Task: estimate the r²SCAN result for Sr3ZrAl2O9 (P-3m1).
Answer: volume per atom 12.0 Å3/atom

Q: What does HSE give for rhombohedral AuB₄ (R3̄m, No. 166)?
A: The volume per atom is 8.7 Å3/atom.

Task: estimate the optB86b-vdW result for monoclinic Zr₂GaS₄ (P2/m, No. 10).
Answer: volume per atom 23.4 Å3/atom

Q: What does HSE06+D3 give for triclinic Al₂SeSBr₂ (P1̄, No. 2)?
A: The volume per atom is 28.9 Å3/atom.